DFT results

glassy GeS<sub>2</sub>, one Kr atom, at one cell's bottleneck, in a ring of 12 Ge and 12 S atoms, centred 2.74 Å from the nearest atom of the undisturbed glass, closest contact Kr to S 3.21 Å | r2SCAN+rVV10 (remark: not checked against measurements; a learned potential made the glass) | E<sub>a</sub> for permeation (highest transition state on the easiest route through the glass vs. the free gas) 0.34 eV | migration barrier from the lowest-energy site to the highest saddle point on the most favorable path through the glass 0.65 eV | ΔE<sub>ZPE</sub> for the barrier to permeation 0.01 eV
glassy La<sub>2</sub>Si<sub>2</sub>O<sub>7</sub>, one Kr atom, at one cell's bottleneck, in a ring of 5 La, 1 Si and 6 O atoms, centred 1.79 Å from the nearest atom of the undisturbed glass, closest contact Kr to O 2.61 Å | r2SCAN+rVV10 (remark: not checked against measurements; a learned potential made the glass; bonds of the glass change; the energy may include a settling of the glass; a lower path may be missing) | E<sub>a</sub> for permeation (highest transition state on the easiest route through the glass vs. the free gas) 3.72 eV | migration barrier from the lowest-energy site to the highest saddle point on the most favorable path through the glass 3.35 eV | ΔE<sub>ZPE</sub> for the barrier to permeation 0.02 eV
glassy Sc<sub>2</sub>O<sub>3</sub>, one triplet O2 molecule, at one cell's bottleneck, in a ring of 4 Sc and 4 O atoms, centred 1.84 Å from the nearest atom of the undisturbed glass, closest contact O to O 2.08 Å | r2SCAN+rVV10 (remark: not checked against measurements; a learned potential made the glass; bonds of the glass change; the search can miss sites where the gas takes an electron or reacts; for the intact gas, which may also react with the glass; the gas is partly an ion, which semilocal DFT favours; some of the gas's spin passes to the glass; a lower path may be missing) | E<sub>a</sub> for permeation (highest transition state on the easiest route through the glass vs. the free gas) 4.14 eV | migration barrier from the lowest-energy site to the highest saddle point on the most favorable path through the glass 2.78 eV | ΔE<sub>ZPE</sub> for the barrier to permeation 0.06 eV
glassy Al<sub>2</sub>O<sub>3</sub>, one triplet O2 molecule, bottleneck of one cell, d(center–nearest atom) = 1.27 Å in the unperturbed host, guest–host d<sub>min</sub> = 2.14 Å for O···O | PBE0-D3(BJ) on r2SCAN+rVV10 geometries (remark: not checked against measurements; a learned potential made the glass; bonds of the glass change; the search can miss sites where the gas takes an electron or reacts; for the intact gas, which may also react with the glass; the gas only turns or shifts at the saddle; the gas is partly an ion, which semilocal DFT favours; the barrier is only a lower bound for its path; a lower path may be missing) | E<sub>a</sub> for permeation (highest transition state on the easiest route through the glass vs. the free gas) 5.05 eV | migration barrier from the lowest-energy site to the highest saddle point on the most favorable path through the glass 4.37 eV
porous OSG (SiCOH) network of composition Si<sub>27</sub>C<sub>18</sub>O<sub>45</sub>H<sub>54</sub> with three Si atoms for every two methyl groups, one NO molecule, at the migration bottleneck of one glass model, centred 2.99 Å from the nearest atom before gas insertion, tightest contact 2.86 Å from guest N to host H | r2SCAN on r2SCAN+rVV10 geometries (remark: not checked against measurements; the glass is a bond-switching model; the search can miss sites where the gas takes an electron or reacts; a lower path may be missing; the top is approximate, as no saddle converged) | E<sub>a</sub> for permeation (highest transition state on the easiest route through the glass vs. the free gas) -0.04 eV | migration barrier from the lowest-energy site to the highest saddle point on the most favorable path through the glass 0.06 eV
amorphous HfAl2O5, one Ar atom, at one cell's bottleneck, in a ring of 4 Al, 1 Hf and 5 O atoms, centred 0.97 Å from the nearest atom of the undisturbed glass, closest contact Ar to Al 2.41 Å | r2SCAN+rVV10 (remark: not checked against measurements; a learned potential made the glass; bonds of the glass change; a lower path may be missing) | E<sub>a</sub> for permeation (highest transition state on the easiest route through the glass vs. the free gas) 5.25 eV | migration barrier from the lowest-energy site to the highest saddle point on the most favorable path through the glass 4.10 eV | ΔE<sub>ZPE</sub> for the barrier to permeation 0.04 eV
glassy TiSi<sub>2</sub>O<sub>6</sub>, one Kr atom, at one cell's bottleneck, in a ring of 2 Ti, 4 Si and 6 O atoms, centred 2.2 Å from the nearest atom of the undisturbed glass, closest contact Kr to O 2.73 Å | rev-vdW-DF2 on r2SCAN+rVV10 geometries (remark: not checked against measurements; a learned potential made the glass; bonds of the glass change) | E<sub>a</sub> for permeation (highest transition state on the easiest route through the glass vs. the free gas) 1.68 eV | migration barrier from the lowest-energy site to the highest saddle point on the most favorable path through the glass 1.90 eV
bond-switching model of amorphous SiO<sub>2</sub> at normal density, one Xe atom, at one cell's bottleneck, in a ring of 7 Si and 7 O atoms, centred 2.19 Å from the nearest atom of the undisturbed glass, closest contact Xe to O 2.77 Å | rev-vdW-DF2 on r2SCAN+rVV10 geometries (remark: not checked against measurements; the glass is a bond-switching model) | E<sub>a</sub> for permeation (highest transition state on the easiest route through the glass vs. the free gas) 3.22 eV | migration barrier from the lowest-energy site to the highest saddle point on the most favorable path through the glass 3.51 eV
glassy ZrSiO<sub>4</sub>, one H2O molecule, at one cell's bottleneck, in a ring of 2 Zr, 4 Si and 6 O atoms, centred 2.05 Å from the nearest atom of the undisturbed glass, closest contact H to O 1.90 Å | rev-vdW-DF2 on r2SCAN+rVV10 geometries (remark: not checked against measurements; a learned potential made the glass; bonds of the glass change; for the intact gas, which may also react with the glass; one of the path's saddles is unconfirmed, so the barrier may be too low; a lower path may be missing) | E<sub>a</sub> for permeation (highest transition state on the easiest route through the glass vs. the free gas) 0.50 eV | migration barrier from the lowest-energy site to the highest saddle point on the most favorable path through the glass 1.38 eV
glassy Zr<sub>2</sub>Al<sub>2</sub>O<sub>7</sub>, one triplet O2 molecule | rev-vdW-DF2 on r2SCAN+rVV10 geometries (remark: not checked against measurements; a learned potential made the glass; the search can miss sites where the gas takes an electron or reacts; for the intact gas, which may also react with the glass; may be too low, as a cell with no path isn't counted; in some cells the gas is partly an ion, which semilocal DFT favours, or some of the gas's spin passes to the glass, or a lower path may be missing) | median activation energy of permeability for 3 model cells (peak of the lowest-barrier path across the glass, gas-phase reference) 4.33 eV | median migration energy E<sub>m</sub> of 3 model cells (deepest site to the peak of the lowest-barrier path across the glass) 3.31 eV
glassy WO<sub>3</sub>, one He atom, at the migration bottleneck of one glass model, centred 3.44 Å from the nearest atom before gas insertion, tightest contact 3.43 Å from guest He to host O | r2SCAN on r2SCAN+rVV10 geometries (remark: not checked against measurements; a learned potential made the glass; its cells are open ones, with large voids; the top is approximate, as no saddle converged) | E<sub>a</sub> for permeation (highest transition state on the easiest route through the glass vs. the free gas) 0.00 eV | migration barrier from the lowest-energy site to the highest saddle point on the most favorable path through the glass 0.01 eV
glassy Nb<sub>2</sub>O<sub>5</sub>, one H2O molecule, at the migration bottleneck of one glass model, centred 1.68 Å from the nearest atom before gas insertion, tightest contact 1.69 Å from guest H to host O | rev-vdW-DF2 on r2SCAN+rVV10 geometries (remark: not checked against measurements; a learned potential made the glass; bonds of the glass change; for the intact gas, which may also react with the glass; what the saddle joins is unconfirmed; the barrier is only a lower bound for its path; one of the path's saddles is unconfirmed, so the barrier may be too low; a lower path may be missing) | E<sub>a</sub> for permeation (highest transition state on the easiest route through the glass vs. the free gas) 0.83 eV
glassy MgSiO<sub>3</sub>, one Kr atom, at one cell's bottleneck, in a ring of 3 Mg, 3 Si and 6 O atoms, centred 1.19 Å from the nearest atom of the undisturbed glass, closest contact Kr to Mg 2.59 Å | r2SCAN+rVV10 (remark: not checked against measurements; a learned potential made the glass; bonds of the glass change; a lower path may be missing) | E<sub>a</sub> for permeation (highest transition state on the easiest route through the glass vs. the free gas) 4.19 eV | migration barrier from the lowest-energy site to the highest saddle point on the most favorable path through the glass 3.85 eV | ΔE<sub>ZPE</sub> for the barrier to permeation 0.02 eV
glassy HfO<sub>2</sub>, one triplet O2 molecule, at one cell's bottleneck, in a ring of 4 Hf and 4 O atoms, centred 1.73 Å from the nearest atom of the undisturbed glass, closest contact O to O 2.17 Å | PBE0-D3(BJ) on r2SCAN+rVV10 geometries (remark: not checked against measurements; a learned potential made the glass; bonds of the glass change; the search can miss sites where the gas takes an electron or reacts; for the intact gas, which may also react with the glass; the gas is partly an ion, which semilocal DFT favours; some of the gas's spin passes to the glass; a lower path may be missing; the top is approximate, as no saddle converged) | E<sub>a</sub> for permeation (highest transition state on the easiest route through the glass vs. the free gas) 3.84 eV | migration barrier from the lowest-energy site to the highest saddle point on the most favorable path through the glass 3.17 eV
glassy InGaZnO<sub>4</sub>, one Ar atom | r2SCAN+rVV10 (remark: not checked against measurements; a learned potential made the glass; in some cells the gas only turns or shifts at the saddle, or the barrier is only a lower bound for its path, or a lower path may be missing, or the top is approximate, as no saddle converged, or one of the path's saddles is unconfirmed, so the barrier may be too low) | median activation energy of permeability for 5 model cells (peak of the lowest-barrier path across the glass, gas-phase reference) 4.10 eV | activation energy for permeation with ZPE correction (peak of the most favourable route through the glass, measured from the free gas, median across 5 cells) 4.13 eV | median migration energy E<sub>m</sub> of 5 model cells (deepest site to the peak of the lowest-barrier path across the glass) 2.74 eV | diffusion barrier including zero-point energy, from the lowest-energy site to the top of the easiest path through the glass (median over 5 cells) 2.73 eV
glassy Na<sub>2</sub>Si<sub>2</sub>O<sub>5</sub>, one triplet O2 molecule, bottleneck of one cell, d(center–nearest atom) = 0.59 Å in the unperturbed host, guest–host d<sub>min</sub> = 2.21 Å for O···O | r2SCAN+rVV10 (remark: not checked against measurements; a learned potential made the glass; bonds of the glass change; the search can miss sites where the gas takes an electron or reacts; a lower path may be missing) | E<sub>a</sub> for permeation (highest transition state on the easiest route through the glass vs. the free gas) 1.23 eV | migration barrier from the lowest-energy site to the highest saddle point on the most favorable path through the glass 1.25 eV | ΔE<sub>ZPE</sub> for the barrier to permeation 0.04 eV